Relaxed structures from a DFT study of a P vacancy near the interface of pseudomorphic In0.5Ga0.5P on GaAs(001)

They can include metastable forms and reference structures, such as a clean host or a free molecule. Learned potentials proposed many of the starting structures, and made any amorphous part.

A periodic cell (As96Ga152In40P95, charge +1), relaxed in HSE06:
383
Lattice="11.3359 11.3359 0 -11.3359 11.3359 0 0 0 33.8213" pbc="T T T"
Ga 0 0.008 0.644
Ga -2.836 2.843 0.61
Ga 2.833 2.842 0.613
Ga -5.669 5.677 0.644
Ga -0.003 5.678 0.642
Ga 5.668 5.676 0.644
Ga -8.502 8.51 0.614
Ga -2.836 8.511 0.613
Ga 2.832 8.513 0.609
Ga 8.504 8.511 0.609
Ga -5.668 11.343 0.647
Ga -0.001 11.345 0.644
Ga 5.668 11.349 0.635
Ga -2.833 14.178 0.612
Ga 2.835 14.182 0.609
Ga 0.003 17.013 0.642
As 1.406 1.444 2.048
As -1.407 4.236 2.045
As -4.262 7.112 2.048
As 1.406 7.113 2.044
As 7.076 7.113 2.044
As -7.073 9.903 2.049
As -1.406 9.904 2.046
As 4.263 9.908 2.04
As -4.26 12.78 2.047
As 1.408 12.782 2.043
As 7.074 12.781 2.044
As -7.073 15.572 2.046
As -1.403 15.572 2.045
As 4.263 15.573 2.047
As 1.408 18.447 2.048
As -1.405 21.239 2.046
Ga -2.836 5.671 3.444
Ga 2.832 5.672 3.441
Ga -8.503 11.338 3.445
Ga -2.834 11.339 3.444
Ga 2.834 11.34 3.44
Ga 8.5 11.34 3.442
Ga -2.834 17.007 3.441
Ga 2.834 17.007 3.446
Ga -0.003 2.837 3.485
Ga -5.669 8.504 3.488
Ga -0.001 8.505 3.484
Ga 5.667 8.508 3.48
Ga -5.669 14.173 3.485
Ga 0.001 14.173 3.484
Ga 5.667 14.173 3.485
Ga -0.001 19.84 3.485
As -4.246 4.258 4.885
As 1.422 4.26 4.882
As -1.422 7.077 4.883
As 4.247 7.079 4.879
As -9.914 9.926 4.885
As -4.245 9.927 4.885
As 1.423 9.928 4.881
As 7.09 9.928 4.882
As -7.089 12.745 4.883
As -1.42 12.745 4.883
As 4.246 12.745 4.883
As 9.913 12.745 4.883
As -4.245 15.596 4.882
As 1.423 15.594 4.885
As -1.421 18.413 4.883
As 4.247 18.412 4.887
Ga 2.832 2.832 6.299
Ga -0.001 5.666 6.304
Ga 5.667 5.667 6.301
Ga -2.834 8.499 6.302
Ga 2.833 8.5 6.298
Ga 8.5 8.5 6.299
Ga -5.669 11.333 6.304
Ga 0 11.333 6.304
Ga 5.666 11.333 6.304
Ga 11.333 11.333 6.304
Ga -2.834 14.168 6.299
Ga 2.834 14.166 6.303
Ga 8.499 14.167 6.303
Ga -0.001 17.001 6.305
Ga 5.667 16.999 6.309
Ga 2.832 19.834 6.303
As 1.416 1.414 7.721
As -1.416 4.244 7.723
As -4.25 7.08 7.725
As 1.417 7.082 7.721
As -7.084 9.912 7.723
As -1.414 9.911 7.724
As 4.252 9.911 7.722
As -4.25 12.749 7.721
As 1.418 12.748 7.725
As 7.083 12.748 7.725
As -7.084 15.581 7.72
As -1.416 15.58 7.723
As 4.253 15.576 7.729
As -4.252 18.417 7.721
As 1.416 18.416 7.725
As -1.418 21.248 7.723
Ga -0.001 2.826 9.14
Ga -2.833 5.659 9.144
Ga 2.833 5.661 9.139
Ga -5.669 8.494 9.141
Ga 0.001 8.493 9.143
Ga 5.665 8.493 9.14
Ga -8.504 11.329 9.139
Ga -2.834 11.329 9.14
Ga 2.833 11.325 9.143
Ga 8.499 11.327 9.143
Ga -5.669 14.163 9.138
Ga -0.001 14.161 9.141
Ga -2.837 16.995 9.139
Ga 2.831 16.994 9.144
Ga -0.004 19.829 9.142
Ga 5.666 14.157 9.15
As 1.417 4.239 10.56
As -1.412 7.075 10.565
As 4.252 7.075 10.562
As -4.25 9.907 10.561
As 1.419 9.904 10.566
As 7.082 9.904 10.564
As -7.084 12.745 10.559
As -1.416 12.743 10.562
As 4.251 12.734 10.572
As 9.919 12.745 10.561
As -4.252 15.574 10.56
As 1.414 15.572 10.565
As 7.088 15.574 10.566
As -1.42 18.41 10.563
As 4.252 18.412 10.562
As 1.415 21.243 10.56
Ga 0.005 5.655 11.981
Ga -2.831 8.491 11.981
Ga 2.836 8.486 11.987
Ga -5.667 11.325 11.974
Ga 0.001 11.323 11.978
Ga 5.664 11.309 11.991
Ga -8.501 14.159 11.978
Ga -2.836 14.157 11.979
Ga 2.828 14.15 11.984
Ga 8.505 14.156 11.986
Ga -5.671 16.989 11.976
Ga -0.008 16.987 11.979
Ga 5.668 16.992 11.978
Ga -2.843 19.82 11.983
Ga 2.831 19.824 11.978
Ga -0.004 22.659 11.975
As -1.413 4.243 13.407
As 4.246 4.244 13.401
As -4.241 7.063 13.4
As 1.429 7.057 13.409
As -7.09 9.913 13.396
As -1.417 9.911 13.402
As 4.249 9.891 13.423
As 9.909 9.912 13.397
As -9.914 12.73 13.397
As -4.245 12.729 13.399
As 1.416 12.728 13.41
As 7.088 12.729 13.402
As -1.429 15.577 13.407
As 4.247 15.575 13.395
As -4.252 18.392 13.407
As 1.418 18.397 13.396
Ga 0.013 2.817 14.803
Ga -2.827 5.654 14.839
Ga 5.66 8.449 14.831
Ga -5.664 8.492 14.789
Ga 0.007 8.487 14.798
Ga -8.503 11.32 14.829
Ga -2.828 11.323 14.837
Ga 2.834 11.316 14.841
Ga 8.492 11.312 14.836
Ga -0.015 14.149 14.808
Ga -5.667 14.154 14.793
Ga 5.668 14.155 14.799
Ga -2.847 16.981 14.846
Ga 2.825 16.975 14.824
Ga -0.014 19.815 14.789
Ga 2.841 5.647 14.851
As -1.416 1.427 16.229
As -7.065 7.07 16.21
As -1.395 7.087 16.238
As -4.252 9.879 16.233
As 1.414 9.875 16.242
As 7.065 9.876 16.241
As -7.073 12.754 16.229
As 4.259 12.762 16.235
As 1.399 15.549 16.236
As 7.078 15.553 16.235
As -1.415 18.422 16.236
As 1.4 21.213 16.224
As 1.423 4.204 16.256
As 4.272 7.031 16.297
As -1.422 12.757 16.258
As -4.27 15.536 16.252
Ga 0.014 5.652 17.641
Ga -5.636 11.347 17.617
Ga 0.008 11.322 17.636
Ga 5.66 11.322 17.635
Ga -0.016 16.978 17.636
Ga 5.672 16.988 17.638
Ga 2.814 19.77 17.619
Ga -0.036 22.633 17.61
Ga -2.819 8.489 17.668
Ga 2.842 8.477 17.676
Ga -2.863 14.148 17.703
Ga -8.459 14.16 17.685
Ga 2.831 14.158 17.669
Ga 8.5 14.159 17.673
Ga -5.673 16.894 17.73
Ga -2.855 19.803 17.667
P -7.098 9.927 18.897
P -9.882 12.671 18.947
P -1.464 4.324 18.971
P -4.186 6.99 18.958
P 1.492 6.968 18.98
P -1.456 9.983 18.962
P 4.193 9.991 18.969
P 9.841 9.982 18.964
P -4.229 12.657 19.017
P 1.474 12.661 18.967
P 7.132 12.662 18.962
P -1.483 15.65 18.974
P 4.193 15.664 18.962
P -4.206 18.305 18.984
P 1.463 18.316 18.963
P -7.098 15.498 19.135
Ga -8.717 11.035 20.115
In -0.028 2.809 20.391
Ga 2.875 5.648 20.407
Ga -2.831 5.663 20.402
In -5.632 8.483 20.392
In 0.019 8.491 20.37
In 5.665 8.494 20.371
Ga -2.825 11.312 20.388
Ga 2.835 11.331 20.403
Ga 8.477 11.321 20.393
In -0.001 14.156 20.377
In 5.663 14.165 20.37
Ga -2.861 16.959 20.409
Ga 2.834 16.992 20.401
In -0.043 19.793 20.354
In -5.781 13.838 20.702
P -4.134 4.238 21.797
P 1.528 4.237 21.799
P -1.566 7.132 21.792
P 4.124 7.104 21.812
P -9.817 9.891 21.804
P 1.542 9.902 21.805
P 7.203 9.894 21.806
P -4.168 9.961 21.806
P -1.554 12.773 21.801
P 4.123 12.772 21.801
P 9.752 12.774 21.798
P -4.161 15.51 21.802
P 1.543 15.565 21.799
P -1.564 18.412 21.812
P 4.125 18.442 21.79
In -5.781 11.671 22.881
In -5.671 5.676 23.199
In -0.038 5.713 23.214
Ga -8.458 8.527 23.229
Ga -2.866 8.547 23.23
Ga 2.833 8.514 23.239
Ga 8.506 8.507 23.235
In -0.002 11.35 23.192
In 5.663 11.34 23.2
In 11.304 11.365 23.176
Ga 2.835 14.173 23.235
Ga 8.477 14.185 23.242
In -5.633 17.024 23.176
In 0.022 17.015 23.201
Ga -2.823 14.194 23.253
Ga 2.617 3.134 23.523
P -7.155 10.099 24.468
P -1.548 4.275 24.632
P -4.153 7.109 24.62
P 1.521 7.098 24.64
P -1.539 9.945 24.624
P 4.137 9.931 24.637
P 9.818 9.935 24.63
P -9.815 12.754 24.629
P -4.173 12.757 24.577
P 1.529 12.754 24.632
P 7.19 12.754 24.636
P -1.508 15.613 24.639
P 4.138 15.603 24.63
P -4.13 18.428 24.641
P 1.552 18.452 24.618
P 4.185 4.341 24.709
In -5.681 8.616 25.953
Ga 8.502 11.347 26.047
Ga -8.457 11.352 26.034
Ga -2.861 11.358 26.019
Ga 2.846 17.032 26.042
In 0.015 19.852 26.049
In -0.027 2.871 26.072
Ga -2.854 5.7 26.052
Ga 2.817 5.737 26.107
In -0.016 8.529 26.053
In 5.673 8.518 26.052
Ga 2.831 11.348 26.053
In -5.632 14.16 26.068
In 0.011 14.184 26.055
In 5.662 14.182 26.053
Ga -2.817 17.018 26.053
P -9.785 9.954 27.44
P -4.15 9.952 27.447
P -1.545 12.766 27.444
P 4.157 18.489 27.404
P -4.145 4.276 27.46
P 1.525 4.277 27.475
P -1.538 7.098 27.464
P 4.146 7.119 27.495
P 1.522 9.942 27.467
P 7.204 9.939 27.465
P -7.194 12.77 27.468
P 4.136 12.759 27.466
P 9.805 12.756 27.468
P -4.129 15.615 27.469
P 1.541 15.619 27.458
P -1.517 18.435 27.464
In 0.016 0.015 28.896
Ga -2.839 2.856 28.867
Ga 2.834 2.851 28.876
In -5.675 5.719 28.868
In -0.013 5.692 28.911
In 5.673 5.681 28.912
Ga -8.49 8.525 28.851
Ga -2.847 8.524 28.857
Ga 2.825 8.533 28.884
Ga 8.51 8.517 28.867
In -5.665 11.352 28.907
In -0.015 11.359 28.892
In 5.669 11.351 28.901
Ga -2.828 14.186 28.867
Ga 2.836 14.191 28.864
In 0.008 17.019 28.903
P -1.546 4.245 30.301
P 4.127 4.247 30.302
P -4.13 7.124 30.291
P 1.538 7.12 30.302
P -7.209 9.916 30.296
P -1.55 9.917 30.29
P 4.128 9.921 30.305
P 9.805 9.916 30.291
P -9.791 12.787 30.301
P -4.124 12.79 30.298
P 1.538 12.79 30.289
P 7.212 12.787 30.295
P -1.537 15.583 30.297
P 4.133 15.602 30.276
P -4.119 18.457 30.299
P 1.553 18.463 30.285
In -0.002 2.847 31.733
Ga -2.841 5.684 31.696
Ga 2.831 5.682 31.702
In -5.669 8.516 31.732
In -0.009 8.52 31.729
In 5.669 8.514 31.732
Ga -8.5 11.347 31.702
Ga -2.836 11.349 31.699
Ga 8.507 11.35 31.694
Ga 2.829 11.357 31.697
In -5.667 14.181 31.736
In 0.001 14.183 31.732
In 5.666 14.195 31.717
Ga -2.83 17.016 31.699
Ga 2.838 17.022 31.691
In 0.007 19.85 31.727
P -4.196 4.347 33.133
P 1.473 4.345 33.137
P -1.477 7.013 33.133
P 4.195 7.012 33.135
P -9.86 10.013 33.137
P -4.195 10.014 33.136
P 1.472 10.016 33.132
P 7.146 10.015 33.131
P -7.141 12.679 33.138
P -1.473 12.68 33.135
P 4.196 12.69 33.126
P 9.863 12.679 33.136
P -4.192 15.682 33.136
P 1.478 15.685 33.13
P -1.468 18.349 33.132
P 4.195 18.349 33.135

A periodic cell (As96Ga152In40P95, net moment 1 μB), relaxed in HSE06:
383
Lattice="11.3359 11.3359 0 -11.3359 11.3359 0 0 0 33.8213" pbc="T T T"
Ga 0.001 0.008 0.642
Ga -2.835 2.844 0.608
Ga 2.834 2.842 0.611
Ga -5.668 5.677 0.642
Ga -0.002 5.677 0.64
Ga 5.669 5.676 0.641
Ga -8.5 8.51 0.611
Ga -2.835 8.511 0.611
Ga 2.833 8.513 0.607
Ga 8.506 8.512 0.607
Ga -5.667 11.343 0.644
Ga 0 11.345 0.642
Ga 5.67 11.35 0.634
Ga -2.832 14.178 0.61
Ga 2.837 14.183 0.607
Ga 0.005 17.014 0.639
As 1.407 1.444 2.047
As -1.406 4.236 2.045
As -4.261 7.112 2.047
As 1.407 7.113 2.043
As 7.078 7.113 2.043
As -7.072 9.903 2.048
As -1.405 9.904 2.045
As 4.264 9.908 2.039
As -4.26 12.78 2.046
As 1.409 12.782 2.043
As 7.075 12.781 2.045
As -7.072 15.572 2.045
As -1.402 15.573 2.043
As 4.264 15.573 2.047
As 1.409 18.448 2.047
As -1.404 21.24 2.046
Ga -2.835 5.671 3.444
Ga 2.833 5.671 3.441
Ga -8.503 11.338 3.445
Ga -2.834 11.339 3.443
Ga 2.834 11.34 3.44
Ga 8.501 11.339 3.442
Ga -2.833 17.007 3.441
Ga 2.834 17.007 3.446
Ga -0.002 2.837 3.485
Ga -5.669 8.504 3.488
Ga -0.001 8.505 3.484
Ga 5.668 8.507 3.479
Ga -5.668 14.173 3.484
Ga 0.001 14.173 3.483
Ga 5.667 14.173 3.485
Ga 0 19.841 3.485
As -4.246 4.258 4.886
As 1.422 4.26 4.882
As -1.421 7.077 4.883
As 4.247 7.079 4.879
As -9.914 9.926 4.886
As -4.245 9.927 4.885
As 1.423 9.928 4.881
As 7.09 9.927 4.882
As -7.089 12.745 4.883
As -1.42 12.746 4.882
As 4.247 12.745 4.883
As 9.914 12.745 4.884
As -4.245 15.596 4.881
As 1.423 15.595 4.885
As -1.421 18.413 4.883
As 4.247 18.412 4.888
Ga 2.832 2.832 6.301
Ga -0.001 5.665 6.305
Ga 5.666 5.666 6.302
Ga -2.835 8.499 6.304
Ga 2.833 8.499 6.299
Ga 8.5 8.499 6.301
Ga -5.669 11.333 6.306
Ga -0.001 11.333 6.305
Ga 5.666 11.332 6.305
Ga 11.333 11.333 6.307
Ga -2.835 14.167 6.301
Ga 2.833 14.166 6.304
Ga 8.499 14.166 6.305
Ga -0.002 17.001 6.307
Ga 5.666 16.999 6.311
Ga 2.832 19.834 6.305
As -1.416 4.244 7.724
As -4.251 7.08 7.726
As 1.417 7.082 7.722
As -7.084 9.912 7.725
As -1.415 9.912 7.724
As 4.251 9.91 7.722
As -9.92 12.749 7.723
As -4.251 12.749 7.723
As 1.416 12.748 7.725
As 7.082 12.747 7.726
As -7.084 15.581 7.721
As -1.417 15.579 7.723
As 4.251 15.576 7.73
As -4.253 18.417 7.722
As 1.415 18.416 7.727
As -1.418 21.247 7.725
Ga -0.002 2.826 9.144
Ga -2.834 5.659 9.146
Ga 2.833 5.66 9.143
Ga -5.67 8.494 9.145
Ga 0 8.493 9.145
Ga 5.664 8.492 9.143
Ga -8.505 11.328 9.145
Ga -2.835 11.328 9.144
Ga 2.831 11.323 9.144
Ga 8.498 11.326 9.147
Ga -5.671 14.162 9.143
Ga -0.003 14.16 9.144
Ga -2.838 16.995 9.143
Ga 2.83 16.993 9.148
Ga -0.005 19.828 9.147
Ga 5.665 14.155 9.153
As 1.417 4.239 10.563
As -1.413 7.075 10.566
As 4.251 7.074 10.564
As -4.251 9.907 10.564
As 1.418 9.904 10.567
As 7.08 9.903 10.566
As -7.085 12.744 10.563
As -1.418 12.744 10.565
As 4.247 12.732 10.571
As 9.918 12.743 10.563
As -4.254 15.574 10.563
As 1.411 15.572 10.567
As 7.086 15.573 10.566
As -1.423 18.409 10.566
As 4.25 18.412 10.564
As 1.414 21.243 10.564
Ga 0.003 5.654 11.986
Ga -2.833 8.49 11.985
Ga 2.834 8.485 11.991
Ga -5.67 11.323 11.982
Ga -0.001 11.322 11.982
Ga 5.661 11.307 11.994
Ga 2.825 14.149 11.988
Ga -8.504 14.157 11.986
Ga -2.84 14.156 11.987
Ga 8.503 14.156 11.989
Ga -5.673 16.987 11.984
Ga -0.01 16.987 11.986
Ga 5.667 16.99 11.981
Ga -2.844 19.82 11.99
Ga 2.83 19.825 11.986
Ga -0.004 22.659 11.983
As -1.415 4.241 13.408
As -4.243 7.062 13.4
As 1.428 7.057 13.411
As -7.092 9.913 13.402
As -1.419 9.912 13.404
As 4.247 9.888 13.426
As 9.906 9.911 13.4
As -9.915 12.729 13.403
As -4.249 12.729 13.405
As 1.413 12.728 13.413
As 7.084 12.728 13.4
As -7.092 15.576 13.406
As -1.433 15.577 13.411
As 4.244 15.573 13.395
As -4.254 18.39 13.411
As 1.415 18.397 13.4
Ga 0.006 2.815 14.811
Ga -2.83 5.653 14.841
Ga 5.658 8.446 14.841
Ga -5.668 8.485 14.796
Ga 0.004 8.486 14.802
Ga -8.505 11.32 14.846
Ga -2.834 11.319 14.844
Ga 2.832 11.315 14.846
Ga 8.489 11.315 14.839
Ga -5.678 14.144 14.809
Ga -0.019 14.148 14.816
Ga 5.666 14.155 14.8
Ga 2.827 16.977 14.83
Ga -0.011 19.819 14.798
Ga 2.836 5.643 14.858
Ga -2.85 16.979 14.858
As -1.418 1.419 16.231
As -1.397 7.086 16.239
As -4.258 9.878 16.232
As 1.412 9.874 16.245
As 7.065 9.874 16.243
As -7.079 12.751 16.248
As 4.257 12.762 16.237
As 1.397 15.55 16.237
As 7.075 15.554 16.236
As -1.416 18.422 16.239
As 4.259 18.411 16.215
As 1.396 21.213 16.231
As 1.422 4.2 16.258
As 4.271 7.024 16.303
As -1.429 12.757 16.263
As -4.276 15.532 16.257
Ga 0.011 5.647 17.641
Ga -5.665 11.307 17.642
Ga 0.003 11.321 17.64
Ga 5.662 11.323 17.638
Ga -0.015 16.982 17.644
Ga 5.667 16.994 17.634
Ga 2.826 19.8 17.646
Ga -0.016 22.648 17.632
Ga -2.826 8.487 17.668
Ga 2.84 8.473 17.68
Ga -8.497 14.135 17.712
Ga -2.877 14.141 17.717
Ga 2.83 14.161 17.672
Ga 8.502 14.158 17.669
Ga -5.68 16.881 17.746
Ga -2.851 19.807 17.677
P -7.149 9.954 18.92
P -1.468 4.322 18.972
P -4.192 6.992 18.96
P 1.49 6.964 18.982
P -1.462 9.983 18.964
P 4.192 9.99 18.969
P 9.846 9.982 18.963
P -9.869 12.629 18.961
P -4.248 12.646 19.019
P 1.471 12.662 18.968
P 7.134 12.662 18.963
P -1.488 15.651 18.974
P 4.191 15.667 18.963
P -4.206 18.301 18.984
P 1.462 18.322 18.96
P -7.105 15.479 19.144
In -0.009 2.786 20.354
Ga 2.875 5.639 20.408
Ga -2.835 5.664 20.397
In -5.66 8.51 20.357
In 0.016 8.49 20.367
In 5.668 8.492 20.371
Ga -8.425 11.346 20.386
Ga -2.837 11.312 20.39
Ga 2.834 11.332 20.402
Ga 8.489 11.322 20.394
In -0.005 14.161 20.378
In 5.664 14.168 20.366
Ga -2.855 16.967 20.42
Ga 2.833 17.007 20.401
In -0.007 19.827 20.366
In -5.799 13.804 20.73
P -4.134 4.239 21.797
P 1.521 4.229 21.792
P -1.568 7.132 21.792
P 4.125 7.101 21.811
P -9.787 9.915 21.762
P 1.541 9.901 21.804
P 7.205 9.895 21.804
P -4.18 9.958 21.802
P -1.558 12.774 21.8
P 4.123 12.773 21.8
P 9.769 12.771 21.797
P -4.156 15.512 21.791
P 1.543 15.57 21.797
P -1.553 18.426 21.799
P 4.122 18.458 21.788
In -5.774 11.698 22.87
In 11.331 11.329 23.148
In -5.678 5.688 23.184
In -0.037 5.707 23.204
Ga 2.834 8.511 23.235
Ga -8.489 8.56 23.207
Ga -2.874 8.552 23.222
In 5.666 11.339 23.194
In -0.006 11.351 23.188
Ga 2.834 14.178 23.231
Ga 8.486 14.178 23.229
In -5.625 17.017 23.168
In 0.022 17.029 23.194
Ga -2.823 19.841 23.229
Ga -2.827 14.199 23.253
Ga 2.618 3.125 23.511
P -7.152 10.111 24.456
P -1.549 4.275 24.628
P -4.155 7.11 24.617
P 1.521 7.094 24.636
P -1.539 9.944 24.624
P 4.138 9.932 24.635
P 9.818 9.94 24.625
P -9.818 12.75 24.622
P -4.153 12.753 24.593
P 1.529 12.755 24.629
P 7.192 12.755 24.631
P -1.503 15.619 24.636
P 4.139 15.607 24.625
P -4.129 18.427 24.637
P 1.557 18.457 24.614
P 4.187 4.336 24.702
In -5.683 8.629 25.937
Ga -2.854 5.701 26.044
In -0.014 8.528 26.044
In 5.675 8.517 26.045
Ga 2.832 11.349 26.047
Ga 8.505 11.346 26.038
Ga -8.452 11.357 26.021
Ga -2.848 11.365 26.027
In 0.014 14.19 26.049
In 5.663 14.185 26.043
Ga -2.814 17.019 26.048
Ga 2.847 17.039 26.034
In 0.016 19.854 26.038
In -0.024 2.868 26.059
Ga 2.821 5.731 26.098
In -5.625 14.158 26.06
P -9.783 9.956 27.433
P -4.145 9.952 27.445
P 4.161 18.496 27.398
P -4.144 4.277 27.457
P 1.525 4.275 27.47
P -1.537 7.098 27.46
P 4.148 7.117 27.491
P 1.524 9.94 27.464
P 7.204 9.939 27.463
P -7.191 12.772 27.465
P -1.531 12.77 27.453
P 4.138 12.761 27.463
P 9.805 12.758 27.463
P -4.126 15.616 27.469
P 1.546 15.622 27.456
P -1.515 18.438 27.463
Ga -8.488 8.528 28.842
Ga -2.838 2.856 28.861
Ga 2.837 2.851 28.869
In -5.674 5.723 28.859
In -0.01 5.691 28.903
In 5.676 5.682 28.906
Ga -2.846 8.525 28.852
Ga 2.827 8.532 28.878
Ga 8.512 8.518 28.862
In -11.318 11.351 28.887
In -5.662 11.353 28.899
In -0.006 11.359 28.894
In 5.67 11.351 28.895
Ga -2.824 14.188 28.865
Ga 2.839 14.193 28.859
In 0.011 17.021 28.896
P -1.544 4.246 30.298
P 4.128 4.248 30.3
P -4.128 7.123 30.29
P 1.539 7.12 30.3
P -7.207 9.918 30.293
P -1.547 9.917 30.288
P 4.129 9.921 30.303
P 9.807 9.918 30.288
P -9.79 12.787 30.298
P -4.121 12.79 30.297
P 1.545 12.792 30.291
P 7.213 12.788 30.292
P -1.533 15.586 30.296
P 4.136 15.605 30.273
P -4.117 18.457 30.298
P 1.556 18.464 30.282
In -0.001 2.846 31.728
Ga -2.839 5.684 31.692
Ga 2.833 5.682 31.698
In -5.668 8.517 31.727
In -0.007 8.519 31.726
In 5.67 8.515 31.728
Ga -8.498 11.348 31.697
Ga -2.834 11.349 31.695
Ga 2.833 11.357 31.695
Ga 8.509 11.35 31.69
In -5.665 14.181 31.731
In 0.004 14.183 31.728
In 5.667 14.197 31.712
Ga -2.828 17.017 31.696
Ga 2.84 17.023 31.687
In 0.009 19.851 31.721
P -4.194 4.347 33.132
P 1.474 4.345 33.135
P -1.476 7.013 33.132
P 4.196 7.013 33.134
P -9.859 10.013 33.135
P -4.193 10.014 33.134
P 1.473 10.016 33.13
P 7.147 10.016 33.13
P -7.139 12.679 33.136
P -1.471 12.68 33.133
P 4.199 12.691 33.126
P 9.865 12.68 33.134
P -4.19 15.682 33.134
P 1.48 15.686 33.128
P 4.197 18.349 33.134
P -1.466 18.351 33.131
